Computed values

r2SCAN, against HSE06's band edges predicts that a substitutional Te impurity at the I site in lithium copper iodide Li₂CuI₃ [Cmc2₁] has a depth of the donor charge transition level from the CBM of 4.00 eV, an energy of the defect's acceptor level (E_VBM = 0) of 1.61 eV, a deepest defect level measured from the nearest band edge of 1.61 eV, an acceptor PL peak energy of 2.21 eV and a classical capture barrier of 4.04 eV.

hybrid DFT (HSE06) gives MoSn₂Be₃Ag₆Te₁₁Cl [Cm] a calculated E_gap of 0.25 eV.

DFT (r2SCAN) gives a (112)-oriented surface of actinium nickel arsenide AcNi₂As₂ [P4/nmm] (without spin polarization) a γ_surf of 0.88 J/m2.

DFT (r2SCAN) gives Zr₃₀In₄BCBi₁₈ [P31m] a G of 53 GPa and a modulus of elasticity in tension of 135 GPa.